ordered Hf0.5Zr0.5N (R-3m), (0001) surface, outermost layer a half layer of Zr, subsurface N / DFT-r2SCAN / surface relaxation Δz of the outer Zr atoms (relative to the slab center, outward positive) -0.22 Å
MgHgCd2S4 (I-42m), (101) surface, ending in half a plane of Hg over S / r²SCAN+rVV10 / surface relaxation Δz of the outer Hg atoms (relative to the slab center, outward positive) -1.11 Å
DyLiRb2Br6 (Fm-3m), (110) surface, outermost layer a half layer of Br, subsurface Rb2LiDyBr2 / r²SCAN+rVV10 / surface relaxation Δz of the outer Br atoms (relative to the slab center, outward positive) -0.06 Å
NbTi2P (Cmcm), (130) surface, outermost layer P, subsurface Nb / DFT-r2SCAN / surface relaxation Δz of the outer P atoms (relative to the slab center, outward positive) 0.00 Å
BaMn2O3 (Immm), (011) surface, ending in half a plane of Ba over O / r²SCAN+U / surface relaxation Δz of the outer Ba atoms (relative to the slab center, outward positive) -0.30 Å
C18H20N4NiO6 (P-1), (-111) surface, outermost layer 2 H, subsurface 2 H and HO / r²SCAN+rVV10 / surface relaxation Δz of the outer H atoms (relative to the slab center, outward positive) 0.03 Å
γ-Ni3Mo, (010) surface, outermost layer a half layer of Ni, subsurface MoNi / DFT-r2SCAN / surface relaxation Δz of the outer Ni atoms (relative to the slab center, outward positive) -0.19 Å
BiN2F3 (P21/m), (001) surface, ending in N over N / r²SCAN+rVV10 / surface relaxation Δz of the outer N atoms (relative to the slab center, outward positive) 0.34 Å
CaCo2F6 (P-31m), (11-20) surface, ending in 2 F over F / r²SCAN+U / surface relaxation Δz of the outer F atoms (relative to the slab center, outward positive) -0.11 Å
Ba2ZnO3 (C2/c), (001) surface, ending in O over Ba / DFT-r2SCAN / surface relaxation Δz of the outer O atoms (relative to the slab center, outward positive) -0.20 Å
Ti5Si3B (P63/mcm), (10-11) surface, outermost layer a half layer of Ti2B, subsurface TiSi / DFT-r2SCAN / surface relaxation Δz of the outer Ti atoms (relative to the slab center, outward positive) -0.18 Å / surface relaxation Δz of the outer B atoms (relative to the slab center, outward positive) -0.35 Å
MoPt2-type VPt2 (Immm), (110) surface, ending in VPt2 over VPt2 / DFT-r2SCAN / surface relaxation Δz of the outer Pt atoms (relative to the slab center, outward positive) -0.02 Å / surface relaxation Δz of the outer V atoms (relative to the slab center, outward positive) -0.05 Å